PBEsol predicts that orthorhombic Y3SbP2 (space group Immm) has an average distance between P and its 6 nearest neighbours of 2.849 Å.

r²SCAN predicts that monoclinic Ta3Nb3AsP5 (space group Cm) has an average distance between P and its 6 nearest neighbours of 2.542 Å and an average distance between As and its 6 nearest neighbours of 2.600 Å.

PBEsol predicts that monoclinic Ta2Nb2P3N (space group C2) has an average distance between P and its 6 nearest neighbours of 2.475 Å and an average distance between N and its 6 nearest neighbours of 2.402 Å.